{"compound": "orthorhombic Sn2Si9Ge", "space_group": "No. 42", "method": "r²SCAN", "mean electron mass [m_e]": 0.19}
{"compound": "trigonal CdH2O2", "space_group": "No. 164", "system": "nanosheet, 2 monolayers", "method": "DFT-LDA", "mean electron mass [m_e]": 0.33}